compound	case	theory	result
precursor complex in the gas-phase ligand metathesis of BBr(CH2CH3)2 with Zn(C2H5)2 giving B(CH2CH3)3 and Zn(C2H5)Br	total electron spin 0	ωB97X-D3(BJ)	B-Br distance (bond that the reaction breaks) 1.95 Å; B-Br Mayer bond order (bond that the reaction breaks) 1.16; Zn-C distance (bond that the reaction breaks) 1.97 Å; Zn-C Mayer bond order (bond that the reaction breaks) 0.95; B-C distance (bond that the reaction forms) 3.35 Å; B-C Mayer bond order (bond that the reaction forms) 0.00
an intermediate of the gas-phase ligand exchange BBr3 + Al(N(CH3)2)3 → BBr2N(CH3)2 + Al(N(CH3)2)2Br	singlet, with both the old and the new bonds	ωB97X-D3(BJ)	B-Br distance (bond that the reaction breaks) 2.20 Å; B-Br Mayer bond order (bond that the reaction breaks) 0.71; Al-N distance (bond that the reaction breaks) 2.00 Å; Al-N Mayer bond order (bond that the reaction breaks) 0.59; B-N distance (bond that the reaction forms) 1.55 Å; B-N Mayer bond order (bond that the reaction forms) 0.97